With r2SCAN, we obtain for Ag₂FeGeS₄ [I4̄] a centroid of the Ag-projected phonon DOS of 68 cm-1, a centroid of the Fe-projected phonon DOS of 177 cm-1, a centroid of the Ge-projected phonon DOS of 201 cm-1 and a centroid of the S-projected phonon DOS of 253 cm-1.

With r2SCAN, we obtain for BeCN2 [I-42d] a longitudinal piezoelectric e constant maximised over direction of 0.09 C/m², an effective d33 along the optimum direction of 1.0 pC/N, a maximum shear piezoelectric coefficient d of 3.7 pC/N, a magnitude of the hydrostatic piezoelectric coefficient dh of 0.0 pC/N, a maximum longitudinal g coefficient of 17.6 mV m/N and a largest squared thickness coupling factor of 0.1 %.

With r²SCAN+U, we obtain for Ce2SiO4Te [Pbcm] a Ce RMS displacement per axis at 298 K of 0.081 Å, a Si RMS displacement per axis at 298 K of 0.067 Å, an O RMS displacement per axis at 298 K of 0.084 Å and a Te RMS displacement per axis at 298 K of 0.089 Å.

With r2SCAN, we obtain for Sc₂SeO₆ [P321] (absolute temperature 600 K) a cutoff frequency for 50% of the phonon heat transport of 69 cm-1 and a cutoff frequency for 90% of the phonon heat transport of 192 cm-1.

Calculations on holes in Li₂TaO₃ [C2/m] with HSE06 with spin–orbit coupling yield a thermopower S with 1e+18 carriers/cm³ at 900 K of 742 μV K⁻¹, a thermopower S with 1e+19 carriers/cm³ at 900 K of 549 μV K⁻¹, a thermopower S with 1e+20 carriers/cm³ at 900 K of 353 μV K⁻¹ and a thermopower S with 1e+21 carriers/cm³ at 900 K of 168 μV K⁻¹.

With r2SCAN, we obtain for NaBa₄Sb₃O₁₂ [Im3̄m] a NN Sb–O separation of 1.89 Å, a NN Na–O separation of 2.26 Å and a NN Ba–O separation of 2.93 Å.

With r2SCAN, we obtain for Ga8As7P [F-43m] a directionally averaged linear thermal expansion coefficient αL at 100 K of 2.8 ppm/K, a directionally averaged linear thermal expansion coefficient αL at 200 K of 5.6 ppm/K, a directionally averaged linear thermal expansion coefficient αL at 300 K of 6.4 ppm/K, a directionally averaged linear thermal expansion coefficient αL at 400 K of 6.7 ppm/K, a directionally averaged linear thermal expansion coefficient αL at 500 K of 6.9 ppm/K and a directionally averaged linear thermal expansion coefficient αL at 700 K of 7.1 ppm/K.

Calculations on Mg₂(BO₃)F [Pnma] with r2SCAN yield a F_vib including zero-point energy at 50 K of 91 meV/atom, a F_vib including zero-point energy at 100 K of 91 meV/atom, a F_vib including zero-point energy at 200 K of 85 meV/atom, a F_vib including zero-point energy at 298 K of 74 meV/atom, a F_vib including zero-point energy at 600 K of 7 meV/atom and a F_vib including zero-point energy at 1000 K of -133 meV/atom.

Calculations on holes in LaIrO₃ [Pnma] with HSE06 with spin–orbit coupling yield a thermopower S with 1e+18 carriers/cm³ at 300 K of 595 μV K⁻¹, a thermopower S with 1e+19 carriers/cm³ at 300 K of 398 μV K⁻¹, a thermopower S with 1e+20 carriers/cm³ at 300 K of 209 μV K⁻¹ and a thermopower S with 1e+21 carriers/cm³ at 300 K of 73 μV K⁻¹.

Calculations on holes in In₂O(PO₄) [P1̄] with r²SCAN with spin–orbit coupling yield a thermopower S with 1e+18 carriers/cm³ at 600 K of 772 μV K⁻¹, a thermopower S with 1e+19 carriers/cm³ at 600 K of 574 μV K⁻¹, a thermopower S with 1e+20 carriers/cm³ at 600 K of 376 μV K⁻¹ and a thermopower S with 1e+21 carriers/cm³ at 600 K of 180 μV K⁻¹.

With r2SCAN, we obtain for Al(OH)3 [P212121] a gravimetric heat capacity at constant volume (298 K) of 1.06 J/g·K.

Calculations on HfGeS [P4/nmm] with r2SCAN yield an intrinsic resistivity at 300 K of 21.0 uOhm cm.